Computed values

## cubic diamond (carbon), Znᵢ
r²SCAN with HSE06 band edges results
remark: a lower state may be missing; not converged with the cell's size; the host's gap may be too narrow
acceptor ionization energy (0/−1): 2.81 eV
(0/−1) level's depth below the conduction band minimum: 2.49 eV

## zinc-blende GaP in F-43m, Ga on P's site, in its lowest form at each charge
DFT-r2SCAN results
remark: the spin is unsure; not checked against measurements
acceptor ionization energy (0/−1): 0.59 eV
pressure coefficient of ε(0/-1) − EV: -2 meV/GPa
pressure coefficient of the energy separation from the (0/-1) level up to the CBM: -17 meV/GPa